DFT results

Mg25Sn2Te27 (Cm, monoclinic), close pair
functional: GGA-PBEsol
defect–defect interaction energy (negative if attractive): -0.028 eV

Cd4S6SeZn3 (C2, monoclinic), close pair
functional: vdW-DF2
remark: doubtful: it includes the strain energy of another functional's geometry
defect–defect interaction energy (negative if attractive): -0.015 eV

Al6CdIn5N12 (Pmm2, orthorhombic), far pair
functional: MACE-MPA-0 (machine-learned potential)
defect–defect interaction energy (negative if attractive): 0.296 eV

Hf13Re2Te10 (P1), close pair
functional: rVV10
remark: doubtful
defect–defect interaction energy (negative if attractive): 1.356 eV

Al10Au2Mn (C2/m, monoclinic), far pair
functional: DFT-LDA
remark: doubtful: it includes the strain energy of another functional's geometry
defect–defect interaction energy (negative if attractive): 0.217 eV

AsSSe6Sn3Ti (Cm, monoclinic), far pair
functional: r2SCAN+D3(BJ)
remark: doubtful: it includes the strain energy of another functional's geometry
defect–defect interaction energy (negative if attractive): 0.062 eV

AlC2Ge13 (Cm, monoclinic), close pair
functional: HSE06 hybrid DFT
remark: doubtful: it includes the strain energy of another functional's geometry
defect–defect interaction energy (negative if attractive): 0.751 eV

Cs6Li9S2Br13 (P1), far pair
functional: MS0
remark: doubtful: it includes the strain energy of another functional's geometry
defect–defect interaction energy (negative if attractive): 0.129 eV